{"formula": "BaZnOS (100) surface", "sg": "Cmcm, No. 63", "case": "3.9 Å thin film", "xc": "SevenNet-l3i5 (machine-learned potential)", "surface energy [J/m2]": 0.36}
{"formula": "rhombohedral LaAlO3 (11-20) surface", "case": "5.4 Å thin film", "xc": "PBE+D3", "remark": "doubtful: it includes the strain energy of another functional's geometry", "surface energy [J/m2]": 1.51}